Calculated properties

CH3CH(CH3)NC(CH3)NC(CH3)2O adsorbed on Cu(111) / rev-vdW-DF2 / shortest bond from adsorbate N to surface Cu: 1.96 Å / shortest bond from adsorbate O to surface Cu: 1.98 Å / longest C-C bond length within the adsorbate: 1.53 Å / longest C-N bond length within the adsorbate: 1.49 Å / C-O bond length within the adsorbate: 1.43 Å